Computed values

crystal  case  functional  ΔE vs. the undeformed cell [meV per atom]  σ (uniaxial, tension positive) [GPa]
CdTe  -2.4% uniaxial strain along [111]  r²SCAN  3.444  -1.209